Task: estimate the r2SCAN+rVV10 result for HgSnAs2 (100) (I-42d, no. 122) (remark: perhaps lowered by a distortion).
Answer: surface formation energy 0.6 J/m²